Calculated properties

Calculations on S_O (next to 1 Nb) in Li2TaNbO6 (Pmm2) (1/18 substitution) with GW (G0W0@r²SCAN) yield a theoretical widest gap near the Fermi level of 2.879 eV and a theoretical gap between filled and empty levels of 2.879 eV.

With r²SCAN, we obtain for Ca3GaN (Pm-3m) a lattice constant a of 4.851 Å.

With WC, we obtain for Sc15RuN16 (Im-3m) a density of states within about 0.4 eV of the Fermi level of 0.243 states/eV per atom.

Calculations on Te_Ca in dicalcium cuprate (Immm) (1/10 substitution) with BEEF-vdW yield a density of states within about 0.4 eV of the Fermi level of 0.227 states/eV per atom.